Simulation summary

* TlAgS [Pnma], (010) surface plane, 6.5 Å film: MS0 IP 4.9 eV